PET-OMat-S (machine-learned potential) run on HfGa4 in Im-3m finished: B0 = 48 GPa